[DFT (r2SCAN)] GaIrRuCr (space group R3m), +2% uniaxial strain along [1-100] (remark: doubtful: the average over energy may be far from the value at the Fermi level itself, and can even change the other way): density of states within about 0.4 eV of the Fermi level = 0.276 states/eV per atom
[rev-vdW-DF2] SnCdCu2Te4 (space group P1): density of states within about 0.4 eV of the Fermi level = 0.328 states/eV per atom
[TM] Al12W (space group Im-3): density of states within about 0.4 eV of the Fermi level = 0.342 states/eV per atom
[SOGGA] Ni6SnCo (space group P4/mmm): density of states within about 0.4 eV of the Fermi level = 1.162 states/eV per atom, spin polarisation near the Fermi level = -51.73 %, largest spin moment on one atom = 1.793 μB
[LDA+SOC] Fe6ScGe4 (space group R-3m), spins parallel: density of states within about 0.4 eV of the Fermi level = 1.071 states/eV per atom, largest spin moment on one atom = 1.513 μB, largest orbital moment on one atom, in size = 0.053 μB
[optB88-vdW] Cu4LiNi7 (space group Pmm2): density of states within about 0.4 eV of the Fermi level = 1.176 states/eV per atom, spin polarisation near the Fermi level = -27.28 %, largest spin moment on one atom = 0.339 μB
[OFR2] Nb3V3Ge2Si (space group P-62m), spins ferromagnetic: density of states within about 0.4 eV of the Fermi level = 0.562 states/eV per atom, spin polarisation near the Fermi level = -8.90 %, largest spin moment on one atom = 1.232 μB
[DFT-PBEsol] Cd3S2Te (space group P-3m1): density of states within about 0.4 eV of the Fermi level = 0.193 states/eV per atom
[DFT-PBEsol] Co4Zr3Si4 (space group Immm), -2.4% biaxial strain in the (001) plane, other dimensions held: density of states within about 0.4 eV of the Fermi level = 0.652 states/eV per atom, energy relative to the unstrained cell = 24.24 meV/atom, mean in-plane stress, positive in tension = -12.43 GPa
[DFT-PBEsol] AgNiCo3Nb (space group Cm), Cm order with 42% unlike pairs: density of states within about 0.4 eV of the Fermi level = 1.165 states/eV per atom, spin polarisation near the Fermi level = -35.52 %, largest spin moment on one atom = 0.804 μB, energy relative to the R3m order = 0.143 meV/atom
[DFT-PBEsol] AuAgNb16 (space group C2/m): density of states within about 0.4 eV of the Fermi level = 0.942 states/eV per atom, shear modulus (Hill average) = 50.40 GPa, Young's modulus (Hill average) = 138.6 GPa, Poisson's ratio (Hill average) = 0.375, longitudinal speed of sound in a polycrystal = 5.163 km/s, transverse speed of sound in a polycrystal = 2.309 km/s
[rSCAN] AuAgV4S8 (space group Cm), at 4.5 GPa: density of states within about 0.4 eV of the Fermi level = 0.555 states/eV per atom
[BEEF-vdW] Sn4SbAs2 (space group P1): density of states within about 0.4 eV of the Fermi level = 0.366 states/eV per atom
[hybrid DFT (HSE06)] RaRbF6 (space group P3) (remark: doubtful: the cells may differ in a second way, such as a distortion that only some of them made, so their differences needn't come from the stated change): density of states within about 0.4 eV of the Fermi level = 0.329 states/eV per atom
[DFT (r2SCAN)] Mo5NbTi2 (space group P4/mmm): density of states within about 0.4 eV of the Fermi level = 0.964 states/eV per atom, energy relative to the I4/mmm order = -2.356 meV/atom
[DFT-PBEsol] Bi4InAlSe8 (space group P2/m) (remark: doubtful: it relaxed to a cell whose proportions differ from the given one's by over 8%): density of states within about 0.4 eV of the Fermi level = 0.402 states/eV per atom
[r²SCAN+rVV10] Pt6CoCr (space group P4mm), -2% biaxial strain in the (001) plane: density of states within about 0.4 eV of the Fermi level = 0.979 states/eV per atom, largest spin moment on one atom = 3.201 μB
[DFT (r2SCAN)] YWO4 (space group I41/a): density of states within about 0.4 eV of the Fermi level = 0.488 states/eV per atom
[DFT-PBEsol] FeCrTa2 (space group Pm-3m): density of states within about 0.4 eV of the Fermi level = 0.720 states/eV per atom, spin polarisation near the Fermi level = 8.75 %, largest spin moment on one atom = 0.502 μB, energy relative to the Fm-3m order = 4.439 meV/atom
[DFT-PBEsol] Cu8AuPd5 (space group Amm2), at 10 GPa: density of states within about 0.4 eV of the Fermi level = 0.421 states/eV per atom
[HISS] Sn2Si4C5Ge (space group Pmm2), at 15 GPa: density of states within about 0.4 eV of the Fermi level = 0.043 states/eV per atom
[HSE06+D3(BJ)] Ta2Ti2Se7Te (space group Pm), -3% biaxial strain in the (001) plane: density of states within about 0.4 eV of the Fermi level = 0.308 states/eV per atom
[hybrid DFT (HSE06)] PtTaSi (space group Pnma), -0.75% biaxial strain in the (001) plane: density of states within about 0.4 eV of the Fermi level = 0.398 states/eV per atom, energy relative to the unstrained cell = 1.785 meV/atom, mean in-plane stress, positive in tension = -2.574 GPa
[DFT-PBEsol] LuPd3Au (space group P1): density of states within about 0.4 eV of the Fermi level = 0.534 states/eV per atom